Simulation summary

With GGA-PBEsol, we obtain for Ta diffusion along the (10-11)[1-210] symmetric tilt grain boundary in hcp Ru (remark: the same calculation in r2SCAN missed its lab check) a segregation energy from the Ru lattice interior, most stable bulk site as reference (negative = stable segregation) of -0.40 eV.